Computed values

Ga4RhLaSi2 (space group No. 123), lattice parameters set to LaRhAl4Si2 values | r2SCAN+SOC | computed band gap: 0.0 eV
InAl4N2P3 (space group R3m), -1% biaxial strain in the (0001) plane | HSE | computed band gap: 0.6 eV
SnCaSb2 (space group No. 122) | GGA-PBEsol | lowest optical phonon at the zone centre (negative if imaginary): 30.55 cm⁻¹
Sn2ZrFe2 (space group No. 139) | GGA-PBEsol | energy of formation: 0.0 eV per atom